Formula  Space group  Functional  ΔE<sub>f</sub> [eV/atom]
CdHg<sub>2</sub>ZnTeS<sub>3</sub>  Cm  hybrid DFT (HSE06)  -0.46
NbNiB  P-62m  MACE-MPA-0 (machine-learned potential)  -0.53